Calculated properties

- hydroxylated w-ZnO(0001) with a bridging OH coverage of 5.6 nm⁻², Si atom (bonded to 2 N and 2 C, and to O of the surface) of intact adsorbed SiMe2(NMe2)2, at a coverage of 0.92/nm²: HSE06 ΔSCF on r2SCAN+rVV10 geometries (remark: not checked against measurements; the slab has an unscreened polarization field; a bond of the surface opens) Si 2p3/2 binding energy shift with respect to Si bound to 2 N and 2 C in gas-phase bis(dimethylamino)dimethylsilane -1.37 eV
- bare, unpassivated (001) surface of the monoclinic polymorph of ZrO2, Si atom (in C3H9Si; bonded to 3 C, and to O of the surface) of reacted SiMe3Cl (split into C3H9Si (on O) and Cl (on Zr)), at a coverage of 0.93/nm²: r2SCAN ΔSCF on r2SCAN+rVV10 geometries (remark: not checked against measurements; the surface is metastable, as it has a lower form; other products may be lower) Si 2p3/2 XPS chemical shift vs. Si bonded to 3 C and one Cl in gas-phase TMCS -0.89 eV, initial state contribution to the Si 2p3/2 XPS shift relative to Si bonded to 3 C and Cl in SiMe3Cl vapour 0.13 eV, ΔBE_FS(Si 2p3/2) vs. Si bonded to 3 C and Cl in gas-phase (CH3)3SiCl -1.02 eV